DFT results

Al_6 cluster on the clean RuAl(110) surface, lowest form found, unreacted with the surface / RPBE (remark: the same calculation in r2SCAN+rVV10 missed its lab check; a larger cell may hold a lower, longer shape) / binding energy per atom against isolated adatoms (positive if bound) 0.02 eV / energy to detach one atom as an isolated adatom 0.13 eV / energy per atom relative to the bulk metal -0.63 eV / binding energy per atom against free atoms (positive if bound) 3.79 eV / energy to split into adsorbed clusters of 4 and 2 atoms 0.17 eV / energy to split into adsorbed clusters of 3 and 3 atoms -0.03 eV